compound, symmetry, method, result
La3CoAlS7, P63, HSE06, calculated bandgap energy 2.59 eV
YNi3, R-3m, r2SCAN, density of states at the Fermi level 0.72 per eV per atom
(C8H14N2)Br2, P-1, r2SCAN+rVV10, electric field gradient (EFG) V_zz at nitrogen nuclei 1.94 ×10²¹ V/m²; EFG asymmetry parameter η at the N site 0.18; N NQCC (absolute value) 0.958 MHz; highest pure quadrupole resonance frequency of nitrogen 0.762 MHz; electric field gradient (EFG) V_zz at bromine nuclei -5.61 ×10²¹ V/m²; EFG asymmetry parameter η at the Br site 0.27
Ca7TaSi2N9, P21/m, r2SCAN, E(VB) − E(VB−1) 0.01 eV
CrNi4, I4/m, r2SCAN, Cr 3d PDOS per atom integrated over occupied states 5.1; normalized first moment of the occupied Cr 3d projected density of states about E_F -2.35 eV; Ni 3d PDOS per atom integrated over occupied states 8.8; normalized first moment of the occupied Ni 3d projected density of states about E_F -2.03 eV
HfTi2NbN4, P2/m, r2SCAN, colour parameter L* 92; CIELAB red-green coordinate a* -4; b* value 23; CIELAB chroma C* 23
Ca3Al2, P42/mnm, r2SCAN, nearest-neighbour Al–Al distance 2.77 Å; first-neighbor distance r(Ca–Al) 3.20 Å
Heusler Co2HfSn, Fm-3m, r2SCAN, Sn 5p PDOS per atom integrated over occupied states 3.1; normalized first moment of the occupied Sn 5p projected density of states about E_F -3.99 eV
Na4PuMo4O16, I41/a, r2SCAN+U, Pu atomic magnetic moment μ(Pu) 3.61 μ_B
CaYPd4Al2, P-6m2, r2SCAN, intensity reflection coefficient at 450 nm 39 %; intensity reflection coefficient at 550 nm 51 %; intensity reflection coefficient at 633 nm 70 %; intensity reflection coefficient at 650 nm 71 %
La5Ni2Te, I4/mcm, r2SCAN, La 5d PDOS per atom integrated over occupied states 2.3; normalized first moment of the occupied La 5d projected density of states about E_F -1.71 eV; La 4f PDOS per atom integrated over occupied states 0.2; normalized first moment of the occupied La 4f projected density of states about E_F -1.40 eV; Ni 3d PDOS per atom integrated over occupied states 8.8; normalized first moment of the occupied Ni 3d projected density of states about E_F -2.05 eV
SrPd8P2, C2/m, r2SCAN, average volume per atom 16.3 Å³ per atom
Cu5ZnGaAl2, Cmc21, r2SCAN, calculated bandgap energy 0.00 eV
Heusler Au2MnAl, -, r2SCAN, Mn atomic magnetic moment μ(Mn) 4.10 μ_B; Al atomic magnetic moment μ(Al) -0.05 μ_B
TlPbF3, R3c, r2SCAN, first-neighbor distance r(Pb–F) 2.34 Å; first-neighbor distance r(Tl–F) 2.65 Å
PdAgGa3, C2/m, r2SCAN, density of states at the Fermi level 0.27 per eV per atom